When magnesium metasilicate post-perovskite is calculated with r²SCAN+D3(BJ), the lattice parameter along the a axis is 2.676 angstrom, the cell parameter along the b axis is 9.039 angstrom, the unit-cell edge length c is 6.627 angstrom, the crystal density is 4.160 g/cm³, the average nearest-neighbor distance is 1.838 angstrom and the minimum nearest-neighbour distance for Mg is 2.021 angstrom. In experiments on MgSiO3 (enstatite, orthorhombic, Pbca), the density is 3.2 g/cm³.

When half-Heusler LiZnAs (F-43m) is calculated with RPA@r²SCAN, the formation energy per atom is -0.6 eV/atom.

When trigonal InY$_{3}$Mg$_{2}$ (P-3m1) is calculated with PBEsol, the lowest optical phonon frequency at Γ (imaginary shown as negative) is 74.68 1/cm, the basal-plane ρ$_{e}$-ph at room temperature is 55.30 μΩ-cm, the c-axis resistivity due to electron-phonon scattering at room temperature is 59.14 μΩ-cm, the electron-phonon coupling constant λ is 0.306 and the average distance an electron travels between collisions at room temperature is 3.804 nm.

We ran SevenNet-0 (machine-learned potential) on rhombohedral SnSc$_{2}$C (R-3m) and found that its bulk modulus K is 86 GPa.

When CsLaO2 (P63/mmc) is calculated with r²SCAN+SOC, the calculated energy gap is 3.3 eV.

We ran SevenNet-0 (machine-learned potential) on hexagonal AlCu$_{6}$Ge (P-6m2) and found that its G$_{VRH}$ is 24.29 GPa, its Hill-averaged Young's modulus is 68.15 GPa, its elastic tensor component C$_{11}$ is 144.1 GPa, its elastic tensor component C$_{12}$ is 96.79 GPa, its elastic tensor component C$_{13}$ is 99.40 GPa and its elastic tensor component C$_{33}$ is 177.2 GPa.

We ran HSE06 on tetragonal CuInY (I4mm) and found that its bulk modulus K is 67 GPa.

We ran PET-OMat-S+D3(BJ) (machine-learned potential) on monoclinic AlAcLi$_{2}$Se$_{3}$S (Cm) and found that its lowest optical phonon frequency at Γ (imaginary shown as negative) is 74.37 1/cm.

We ran MACE-MPA-0 (machine-learned potential) on cubic InFe$_{2}$Nb (Fm-3m) and found that its atomic volume is 15 A^3/atom.

We ran HLE17 on rhombohedral ordered Sn$_{0.375}$Si$_{0.125}$Ge$_{0.5}$ (R3m) and found that its D(E) averaged from about 0.2 eV below to about 0.2 eV above E$_{F}$ is 0.116 states/eV per atom.

We ran HSE06+D3(BJ) on Bi2Sb2S3 (R-3m) (remark: without LO-TO splitting) and found that its maximum zone-center phonon frequency (no LO-TO splitting) is 261 1/cm.

When 3R-indium monoselenide is calculated with revM06, the calculated smallest direct gap is 2.470 eV. Experiment gives InSe (R3m) a smallest direct gap of 1.35 eV (rhombohedral).